RPBE//r2SCAN+rVV10 gives the etch step H(g) → H (on the site's own Si), with the surface's Si-Si (the named bond) parted (the first reaction of H• near the Si-Si back bond of (*Si)2SiCl2; once the site has reacted with 1 Cl2) on Si(111) with one Cl bonded to every outermost Si atom (1.15 nm² surface cell) (remark: r2SCAN+rVV10 missed its lab check on barriers; an adsorbed atom starts beneath the surface; another bond may react more easily; includes the strain of a crowded layer; its electronic state is in doubt; semilocal DFT tends to lower or remove radicals' barriers; the path was followed in a higher electronic state) an activation energy of the reverse reaction of 2.90 eV.

RPBE//r2SCAN+rVV10 predicts that the reaction H* + H* → H2(g) (recombinative desorption) at the two atoms of one dimer (Si-H and Si-H) on H-covered Si(001)-2×1, with one As atom just under the site (2.36 nm² cell) (remark: r2SCAN+rVV10 missed its lab check on barriers; its electronic state is in doubt) has a backward barrier from the adsorbed products of 1.10 eV.

RPBE predicts that near-interfacial V_O in an amorphous Al2O3/In3GaZn2O8 bilayer, both layers amorphous (1.4 Å into the amorphous Al2O3 from interface 2, total charge 0, reaction: the O vacancy + H2 → 2 H on its cations) (remark: one path at one site in one model; not checked against measurements) has a reverse reaction barrier of 2.04 eV.

LC-ωPBE gives a Ga dangling bond (backed by two As and one O) near the interface of Al2O3 on Ga-terminated GaAs(001) (0.8 Å into the GaAs from interface 1, the upper cation-terminated (001) face of GaAs against Al2O3, total charge 0, reaction: Ga• + H2O → Ga-OH + H) (remark: one path at one site in one model; the released atom ends up bonded, not free; an end point may not be fully relaxed; more than one step, with one saddle converged; the products have a lower arrangement; not checked against measurements) a reverse reaction barrier of 0.37 eV.

HSE06 predicts that an N DB with two Ga back bonds and one Al back bond near the SiO2/Al0.25Ga0.75N interfaces on the polar faces (0.8 Å into the Al0.25Ga0.75N from interface 2, the N face, (000-1), of Al0.25Ga0.75N against SiO2, total charge 0, reaction: N• + H2 → N-H + H) (remark: one path at one site in one model; not checked against measurements) has a reverse reaction barrier of 0.76 eV.

HSE06-D3(BJ)//r2SCAN+rVV10 gives the etch step *AlF3 + HF(g) → *AlF3-F + H (on 1 O) (HF splitting its H-F bond) on fluorinated α-Al2O3(1-102), with 8.2 terminal F and 8.2 bridging F per nm² (1.22 nm² cell) (remark: not checked against measurements; a higher saddle may lie on the way; a lower path may exist; a surface atom is also pulled from its site; other bonds change too; the product isn't quite the equation's; the saddle covers only a later part of the step; the saddle covers only part of the step; the surface is metastable, as it has a lower form) a reverse barrier height of 2.63 eV.

r2SCAN+rVV10 predicts that vacant O site near the boundary between Al2O3 and GaN(0001) (2.7 Å into the amorphous Al2O3 from interface 1, the Ga face, (0001), of GaN against Al2O3, total charge 0, reaction: the O vacancy + H2 → 2 H on its cations) (remark: one path at one site in one model; not checked against measurements) has a reverse reaction barrier of 1.76 eV.

r2SCAN+rVV10 predicts that a C dangling bond (backed by three Si) near the interface of SiO2 on the polar faces of 4H-SiC (0.8 Å into the 4H-SiC from interface 2, the C face, (000-1), of 4H-SiC against SiO2, total charge 0, reaction: C• + H2O → C-OH + H) (remark: one path at one site in one model; the released atom ends up bonded, not free; an end point may not be fully relaxed; not checked against measurements) has a reverse reaction barrier of 0.78 eV.

r²SCAN predicts that normal Ga-O bond near the interface of a-HfO2 on a-InGa3Zn2O8 (1.6 Å into the amorphous InGa3Zn2O8 from interface 2, total charge 0, reaction: among the atoms of Ga-O + H2, a step that breaks Ga-O, In-O, In-O, Hf-O, Hf-H and H-H and forms In-H, O-Hf and O-H) (remark: one path at one site in one model; a more direct path may be much lower; the products have a lower arrangement; not checked against measurements) has a reverse reaction barrier of 0.16 eV.

HSE06 predicts that near-interfacial V_O in an amorphous La2O3/SiO2 bilayer, both layers amorphous (1.8 Å into the amorphous La2O3 from interface 1, total charge 0, reaction: the O vacancy + H2 → 2 H on its cations) (remark: one path at one site in one model; the products have a lower arrangement; a lower spin state wasn't relaxed; not checked against measurements) has a reverse reaction barrier of 2.70 eV.

HISS gives an O vacancy near the interface of amorphous HfO2 on amorphous In2O3 (5.4 Å into the amorphous HfO2 from interface 1, total charge +1, reaction: H in the O vacancy → the vacancy + H on a nearby anion) (remark: one path at one site in one model; an end point may not be fully relaxed; the products have a lower arrangement; not checked against measurements) a reverse reaction barrier of 0.50 eV and a reaction energy, ΔE of 2.03 eV.

rev-vdW-DF2//r2SCAN+rVV10 gives the reaction SiH2* → SiH* + H* (decomposition of an adsorbed fragment; the group's H moves to a surface Si atom that is bonded to its site) bridging neighbouring atoms of two dimers in one row (Si and Si) on otherwise clean Si(001)-2×1 with one P atom in the nearest top site of the same kind that isn't bonded to the site (2.36 nm² surface cell) (remark: r2SCAN+rVV10 missed its lab check on barriers; a structure isn't fully relaxed) an activation energy of the reverse reaction of 0.75 eV.

r²SCAN predicts that a near-interface As dangling bond back-bonded to one Al, one Ga and one In in Al2O3/As-terminated In0.5Ga0.5As(001) (1.1 Å into the In0.5Ga0.5As from interface 1, the upper As-terminated (001) face of In0.5Ga0.5As against Al2O3, total charge 0, reaction: As-H → bare As + H on a nearby anion) (remark: one path at one site in one model; the end is hardly a minimum; not checked against measurements) has a reverse reaction barrier of 0.02 eV and a reaction energy, ΔE of 0.83 eV.

HSE06 gives near-interfacial V_O in an amorphous SiO2/InGaZnO4 bilayer, both layers amorphous (0.7 Å into the amorphous InGaZnO4 from interface 2, total charge +1, reaction: H in the O vacancy → the vacancy + H on a nearby anion) (remark: one path at one site in one model; the products have a lower arrangement; not checked against measurements) a reverse reaction barrier of 1.01 eV.

RPBE//r2SCAN+rVV10 gives the ligand transfer F* + Hacac → acac* + HF, which hands acac to a top Zr atom (originally bonded to 5 F and 3 O) on fluorine-terminated m-ZrO2(-111) with a F surface density of 18.0 nm⁻² (1.33 nm² surface cell) (remark: r2SCAN+rVV10 missed its lab check on barriers; other bonds change too; the barrier may be largely the molecule's release from another site; the starting site has a lower form; the surface is metastable, as it has a lower form) a backward barrier from the adsorbed product state of 0.59 eV and an overall activation barrier including product desorption (maximum energy increase from any state to a subsequent one) of 1.66 eV.

r2SCAN+rVV10 predicts that near-interfacial V_O in an amorphous ZrO2/Al2O3 bilayer, both layers amorphous (0.1 Å into the amorphous Al2O3 from interface 1, total charge 0, reaction: the O vacancy + H2 → 2 H on its cations) (remark: one path at one site in one model; the H2 is bound to the site; a doubtful saddle; no saddle lies above both ends; not checked against measurements) has a reverse reaction barrier of 1.36 eV.

r2SCAN+rVV10 gives the reaction O-SiMe3* + SiH2Cl2 → O-SiH2Cl* + SiMe3Cl (inhibitor's displacement; following O-H* + SiMe3(NMe2) → O-SiMe3* + HNMe2; the grafted Si is bonded to one O of the surface) on hydroxylated α-cristobalite SiO2(101) with 4.9 single silanols per nm² (1.63 nm² surface cell) (remark: not checked against measurements; other bonds change too) a backward barrier from the adsorbed products of 2.12 eV.

HSE06 gives a regular Ga-O bond near the interface of amorphous Al2O3 on β-Ga2O3(-201) (1.8 Å into the β-Ga2O3 from interface 1, total charge 0, reaction: Ga-O + H2 → Ga-H + H-O) (remark: one path at one site in one model; the products have a lower arrangement; not checked against measurements) a reverse reaction barrier of 0.25 eV.

RPBE predicts that a Si dangling bond (backed by two Ge and one O) near the interface of HfO2/SiO2 on Si0.75Ge0.25(001) strained to Si (0.4 Å into the Si0.75Ge0.25 from interface 4, the lower (001) face of Si0.75Ge0.25 against SiO2, total charge 0, reaction: Si-H + NH3 → Si-NH2 + H2) (remark: one path at one site in one model; the products have a lower arrangement; not checked against measurements) has a reverse reaction barrier of 1.25 eV and a reaction energy, ΔE of 1.30 eV.

HSE06-D3(BJ)//r2SCAN+rVV10 gives the reaction PH3(g) → PH2* + H* (dissociative adsorption) at the two atoms of one dimer (bare As and bare As) on clean GaAs(001)-c(4×4)β (the dimer is the middle one of its block, 1.28 nm² cell) (remark: r2SCAN+rVV10 missed its lab check on barriers; other bonds change too) an activation energy of the reverse reaction of 0.65 eV.

rev-vdW-DF2//r2SCAN+rVV10 predicts that the ligand transfer F* + HCl → Cl* + HF, which hands Cl to a top Sc atom (originally bonded to 5 F) on ScF3(100) at its fivefold site (1.62 nm² cell) (remark: r2SCAN+rVV10 missed its lab check on barriers; a barrierless path may exist; a higher saddle may lie on the way; a lower path may exist; the saddle covers only a later part of the step; the saddle covers only part of the step; the saddle may be that of another motion) has a backward barrier from the adsorbed product state of 0.26 eV.

HSE06 gives an O vacancy near the interface of amorphous HfO2 on amorphous In3GaZn2O8 (0.1 Å into the amorphous HfO2 from interface 1, total charge +2, reaction: H in the O vacancy + H on a nearby anion → the vacancy + H2) (remark: one path at one site in one model; the products have a lower arrangement; not checked against measurements) a reverse reaction barrier of 0.24 eV and a reaction energy, ΔE of 0.33 eV.

HISS predicts that trivalent Ge center back-bonded to two Ge atoms and one O atom near the Ge(001)/GeO2 interface (0.9 Å into the Ge from interface 1, total charge +1, reaction: Ge-H + H on an anion → bare Ge + H2) (remark: one path at one site in one model; not checked against measurements) has a reverse reaction barrier of 0.17 eV.

r²SCAN predicts that a threefold-coordinated Si with a dangling bond and three Si neighbours near the interface of SiO2 with Si0.75Ge0.25(001) pseudomorphically strained to Si (0.8 Å into the Si0.75Ge0.25 from interface 2, total charge -1, reaction: Si-H + H in a bond of the channel → bare Si + H2) (remark: one path at one site in one model; the bonds that change differ from those named; the products have a lower arrangement; the same calculation in HSE06 missed its lab check) has a reverse reaction barrier of 0.43 eV.

rev-vdW-DF2//r2SCAN+rVV10 predicts that the reaction SiCl3CH3(g) → SiCl2CH3* + Cl* (dissociative adsorption) at two neighbouring atoms of a step's edge (bare Si and bare Si) on stepped 4H-SiC(000-1) surface with bilayer steps, H-terminated except at the reaction site (2.62 nm² surface cell) (remark: r2SCAN+rVV10 missed its lab check on barriers; a barrierless path may exist; a higher saddle may lie on the way; a spin crossing wasn't calculated) has an activation energy of the reverse reaction of 2.63 eV.

r²SCAN gives a missing oxygen atom near the interface of o-Hf0.5Zr0.5O2(100) on a-SiO2 (1.8 Å into the amorphous SiO2 from interface 1, total charge 0, reaction: Si-Si + H2 → Si-H + H-Si) (remark: one path at one site in one model; the products have a lower arrangement; not checked against measurements) a reverse reaction barrier of 2.01 eV and a reaction energy, ΔE of 0.33 eV.

r²SCAN gives a regular Si-O bond near the interface of SiO2 on Si(001) (0.7 Å into the amorphous SiO2 from interface 1, total charge 0, reaction: among the atoms of Si-O + H2O, a step that breaks O-H and forms Si-O and O-H) (remark: one path at one site in one model; a more direct path may be much lower; not checked against measurements) a reverse reaction barrier of 0.36 eV.

RPBE//r2SCAN+rVV10 gives the reaction O-GaMe2* + O → O-GaMe(CH2)* + OH (hydrogen abstraction by a radical; following O-H* + GaMe3 → O-GaMe2* + CH4; the grafted Ga is bonded to one O and one OH of the surface) on hydroxylated β-Ga2O3(010), with 5.8 terminal OH and 5.8 bridging OH per nm² (1.37 nm² cell) (remark: not checked against measurements; a spin crossing wasn't calculated; its electronic state is in doubt) a backward barrier from the adsorbed products of 0.56 eV and an effective energy barrier including the desorption step (largest climb from any state to any later state) of 0.38 eV.

ωB97M-V//r2SCAN+rVV10 gives the etch step CHF3(g) → CF2 (near the surface, with no covalent bond to it) + F (on 1 Ti) + H (on 1 O) (CHF3 breaking its C-F bond) on adsorbate-free anatase TiO2(001) (1.28 nm² surface cell) (remark: not checked against measurements; a higher saddle may lie on the way; the saddle covers only a later part of the step; the saddle covers only part of the step) an activation energy of the reverse reaction of 0.40 eV.

HSE06 gives an N dangling bond with three Ga back bonds close to the interface of Si3N4 on (1-100) GaN (1.0 Å into the GaN from interface 2, total charge 0, reaction: N• + H2 → N-H + H) (remark: one path at one site in one model; a doubtful saddle; no saddle lies above both ends; more than one step, with one saddle converged; not checked against measurements) a reverse reaction barrier of 1.09 eV.

r2SCAN+rVV10 predicts that an O vacancy near the interface of HfO2/SiO2 on the Si(001) substrate (0.7 Å into the amorphous SiO2 from interface 1, the upper (001) face of Si against SiO2, total charge 0, reaction: Si-Si + HF → Si-F + H-Si) (remark: one path at one site in one model; an end point may not be fully relaxed; not checked against measurements) has a reverse reaction barrier of 2.77 eV.

rev-vdW-DF2//r2SCAN+rVV10 gives the ligand transfer Cl* + CH3COOH → CH3COO* + HCl, which hands CH3COO to a top Hf atom (originally bonded to 4 O and 3 Cl) on Cl-covered monoclinic HfO2(-111), 9.2 Cl atoms/nm² (1.31 nm² surface cell) (remark: r2SCAN+rVV10 missed its lab check on barriers; a far lower form of the product probably exists; includes the strain of a crowded layer) a backward barrier from the adsorbed product state of 0.79 eV.